DFT results

amorphous gallium-zinc oxide (5:1 Ga:Zn), Ga atom (neighbours O at 1.88, 1.89, 1.93 and 1.98 Å; H at 1.68 Å; nearest metal Ga at 2.78 Å; 1.68 Å from the defect) at interstitial H (charge -1; as H on metal; nearest metals Ga at 1.7 Å, Ga at 1.8 Å, Ga at 2.8 Å, Ga at 3.0 Å and Ga at 3.6 Å); r2SCAN (remark: not checked against measurements; a learned potential made the glass; usually not the lowest form at this charge; includes a lasting rearrangement of the glass; without the cell's charged background, about 0.2 eV higher per unit of positive charge; with the core hole its sign may differ); initial-state Ga 1s binding-energy shift (relative to its element's mean in the defect-free film): -0.18 eV; initial-state Ga 1s binding-energy shift (relative to the same atom without the defect): -0.05 eV